{"formula": "PtTe2", "sg": "P-3m1", "xc": "r2SCAN+rVV10", "K0 [GPa]": 56}
{"formula": "PtPdSi", "sg": "F-43m", "case": "on the lattice of PtCoSi", "xc": "PET-OMat-S (machine-learned potential)", "K0 [GPa]": 315}
{"formula": "rhombohedral Co₃GeSi₄", "sg": "R3, no. 146", "xc": "GFN1-xTB (tight binding)", "K0 [GPa]": 143}
{"formula": "rhombohedral scandium gallium oxide (ScGaO₃)", "sg": "R32, no. 155", "xc": "SevenNet-l3i5 (machine-learned potential)", "K0 [GPa]": 181}
{"formula": "indium phosphide (InP)", "xc": "r2SCAN", "K0 [GPa]": 68, "measured": "bulk modulus = 71.1 GPa (zincblende, ultrasonic)"}
{"formula": "trigonal indium scandium aluminum nitride (In₃ScAl₂N₆)", "sg": "P31m, no. 157", "xc": "r2SCAN", "K0 [GPa]": 162}
{"formula": "CdI2-type MgBr₂", "xc": "r2SCAN+D3(BJ)", "K0 [GPa]": 21}
{"formula": "cubic hafnium niobium oxide (Hf₃NbO₈)", "sg": "Pm3̄m, no. 221", "xc": "MACE-MPA-0 (machine-learned potential)", "K0 [GPa]": 264}
{"formula": "EuTlSSe", "sg": "R3m", "xc": "MACE-MPA-0 (machine-learned potential)", "K0 [GPa]": 30}
{"formula": "monoclinic PbSi₄CGe₄", "sg": "Cm, no. 8", "xc": "PET-MAD-S 1.6 (machine-learned potential)", "K0 [GPa]": 83}
{"formula": "tetragonal ordered AlP₀.₅As₀.₅", "sg": "P4̄m2, no. 115", "xc": "PBEsol", "K0 [GPa]": 79}
{"formula": "Ag", "xc": "PBE", "K0 [GPa]": 92, "measured": "bulk modulus = 103.6 GPa (single crystal, from (C11+2C12)/3, ultrasonic)"}
{"formula": "LaYbAl2O6", "sg": "P-3m1", "xc": "MACE-MPA-0 (machine-learned potential)", "K0 [GPa]": 119}
{"formula": "tetragonal ordered PbHf₀.₅Ti₀.₅O₃", "sg": "P4mm, no. 99", "xc": "PBEsol", "K0 [GPa]": 124}
{"formula": "orthorhombic ordered LiSrP₀.₅As₀.₅", "sg": "Pmm2, no. 25", "xc": "PET-MAD-S 1.6 (machine-learned potential)", "K0 [GPa]": 42}
{"formula": "trigonal cesium palladium carbide (Cs₂PdC₂)", "sg": "P3̄m1, no. 164", "xc": "PET-OMat-S+D3(BJ) (machine-learned potential)", "K0 [GPa]": 31}